Calculated properties

r2SCAN run on Hf3Rh4Al (P4/mmm) finished: average atomic basin volume of hafnium from Bader analysis = 12.7 Å3, average atomic basin volume of rhodium from Bader analysis = 20.9 Å3, average atomic basin volume of aluminum from Bader analysis = 9.0 Å3
HSE06 run on hexagonal perovskite Ba5Ta4O15 finished: calculated lowest direct bandgap = 4.57 eV, calculated E_g^SOC = 4.45 eV, calculated smallest direct gap including spin–orbit coupling (SOC) = 4.47 eV [experiment: band gap 4.06 eV (undoped)]
r2SCAN run on AuIn6Sn2 (P-62m) finished: enthalpy of formation = 0.0 eV atom⁻¹
r2SCAN run on sodium indium tungstate (NaInW2O8) (No. 13) finished: electric field gradient (EFG) V_zz at sodium nuclei = -0.64 ×10²¹ V/m², EFG asymmetry (Na) = 0.11, absolute value of the nuclear quadrupole coupling constant of sodium = 1.62 MHz, maximum sodium nuclear quadrupole resonance (NQR) frequency = 0.811 MHz, electric field gradient (EFG) V_zz at indium nuclei = -5.51 ×10²¹ V/m², EFG asymmetry (In) = 0.96
r2SCAN run on AmI3O9 (No. 14) finished: calculated lowest direct bandgap = 0.64 eV, calculated E_g^SOC = 0.53 eV
r2SCAN+rVV10 shifted to the HSE06 gap run on C4H8Cl4O2Te (Cmcm) finished: index of refraction for a-polarized light (589 nm) = 2.05, index of refraction for b-polarized light (589 nm) = 1.83, refractive index along the c axis at 589 nm = 1.94
r2SCAN run on CaZn2GaAl (No. 44) finished: ε″ (interband, 0.5 eV) = 26, ε″ (interband, 0.75 eV) = 20, ε″ (interband, 1 eV) = 15, ε″ (interband, 1.25 eV) = 12, ε″ (interband, 1.5 eV) = 12, ε″ (interband, 2 eV) = 22
r2SCAN+rVV10 run on Rb3Ag2CaCl9 (P-3m1) finished: DOS at the Fermi level = 0.30 per eV per atom
r2SCAN run on LaPtGa (No. 187) finished: DOS at the Fermi level = 0.59 per eV per atom
r2SCAN run on SrCa2Pd7B2 (R-3m) finished: average atomic basin volume of strontium from Bader analysis = 16.4 Å3, average atomic basin volume of calcium from Bader analysis = 14.4 Å3, average atomic basin volume of palladium from Bader analysis = 20.4 Å3, average atomic basin volume of boron from Bader analysis = 7.6 Å3
r2SCAN run on ZrTa14Nb (No. 65) finished: electric field gradient (EFG) V_zz at zirconium nuclei = -1.87 ×10²¹ V/m², EFG asymmetry (Zr) = 0.70, absolute value of the nuclear quadrupole coupling constant of zirconium = 7.95 MHz, maximum zirconium nuclear quadrupole resonance (NQR) frequency = 2.21 MHz, electric field gradient (EFG) V_zz at niobium nuclei = 2.70 ×10²¹ V/m², EFG asymmetry (Nb) = 0.69
r2SCAN+U run on BaLaBiNiO6 (No. 1) finished: elastic stiffness constant C44 = 67.1 GPa, elastic stiffness constant C55 = 66.4 GPa, elastic stiffness constant C66 = 52.8 GPa, elastic stiffness constant C14 = 1.0 GPa, elastic stiffness constant C15 = -7.4 GPa, elastic stiffness constant C16 = 4.7 GPa